Computed values

crystal; symmetry; system; method; result; measured
Si19C4; I-43m; -; r2SCAN meta-GGA; compression modulus 111 GPa; -
CuZnS2; R3m; -; r2SCAN meta-GGA; "633 nm reflectivity contrast between light polarizations 29 points; mean interband contribution to Im ε between 800 and 2500 nm 9.5; average 700–1350 nm optical absorption per particle volume for a small spherical nanoparticle in water 40.0 μm² per μm³; average 400–700 nm optical absorption per particle volume for a small spherical nanoparticle in water 8.6 μm² per μm³"; -
triclinic Nb1 O5 Sb1; P1̄; -; HSE06 hybrid DFT; magnetic moment 0.00 μ_B/atom; -
Si2As; R-3m; -; HSE06 hybrid DFT; calculated minimum direct band gap 1.53 eV; -
trigonal Al1 Au2 Co1 O4; P3̄m1; carriers: holes; PBEsol, with the gap widened to HSE06's; "electronic dielectric constant with a scissor shift to the HSE06 band gap 10.4; static dielectric constant with the band gap corrected to the HSE06 value 14.2"; -
trigonal B1 O4 V1; P3₁21; -; r2SCAN+U; "crystallographic density Dx 2.94 g/cm³; decomposition energy (negative if stable) 7 meV/atom"; -
Sr4Mg8In3Ga3Al2N16; Cm; -; r2SCAN meta-GGA; "crystallographic density Dx 4.70 g/cm³; decomposition energy (negative if stable) 102 meV/atom; atomization energy per atom 4.10 eV per atom"; -
tetragonal In2 Se2 Te1; I4₁md; -; r2SCAN+rVV10; magnetic moment 0.00 μ_B/atom; -
orthorhombic MoO₃ (molybdenum trioxide); Pbcm; -; r2SCAN+U; calculated bandgap energy 2.49 eV; MoO3 (Pnma): band gap = 2.9 eV
trigonal Se6 Si2 Sn1 Zr1; P312; -; r2SCAN+rVV10; "effective hole mass mh* along the direction of largest mass 1.05 m₀; splitting between the top two valence bands at the VBM 1.59 eV; minimum energy spacing between the highest and second-highest valence bands near the band edge 0.96 eV; splitting between the spin-up and spin-down valence band maxima 0.00 eV"; -
monoclinic Cu2 Hg1 Se1 Si1 Te3; Cm; -; HSE06 hybrid DFT; calculated bandgap energy 0.71 eV; -
trigonal Ba1 Bi1 Cd1 Li5 Sb3 Y1; P3m1; -; r2SCAN meta-GGA; magnetic moment 0.00 μ_B/atom; -